| Crystal | Space group | Theory | Result |
|---|---|---|---|
| NaCu2UBr8 | P-1 | r²SCAN+U | 3d orbital population per Cu atom (occupied states) 9.6; normalized first moment of the occupied Cu 3d projected density of states about the VBM -1.57 eV; 6d orbital population per U atom (occupied states) 2.2; 5f orbital population per U atom (occupied states) 2.8; normalized first moment of the occupied U 5f projected density of states about the VBM -0.90 eV; 4p orbital population per Br atom (occupied states) 5.4 |
| MgSi(BO3)2 | R-3 | DFT-r2SCAN | 3p orbital population per Si atom (occupied states) 1.0; normalized first moment of the occupied Si 3p projected density of states about the VBM -5.84 eV; 2p orbital population per B atom (occupied states) 1.0; normalized first moment of the occupied B 2p projected density of states about the VBM -4.90 eV; 2p orbital population per O atom (occupied states) 5.1; normalized first moment of the occupied O 2p projected density of states about the VBM -3.08 eV |
| cubic AlF$_{3}$ | - | DFT-r2SCAN | 3p orbital population per Al atom (occupied states) 0.5; normalized first moment of the occupied Al 3p projected density of states about the VBM -3.73 eV; 2p orbital population per F atom (occupied states) 5.7; normalized first moment of the occupied F 2p projected density of states about the VBM -2.11 eV |
| monoclinic Co$_{3}$Eu$_{2}$O$_{8}$ | C2/m, no. 12 | r²SCAN+U | 2p orbital population per O atom (occupied states) 4.9; normalized first moment of the occupied O 2p projected density of states about the VBM -3.06 eV |